First-principles data

Q: What does r2SCAN give for BaS2 (space group C2/c)?
A: The calculated direct band gap is 1.98 eV.

Q: What does r2SCAN+rVV10 give for ScAg2Zn3 (space group P4/mmm)?
A: The mass per unit volume is 7.81 g cm⁻³, the decomposition energy ΔEd (compound minus competing phases) is 85 meV atom⁻¹, the cohesive energy (E_coh) is 2.75 eV per atom and the density of states at the Fermi level is 0.46 per eV per atom.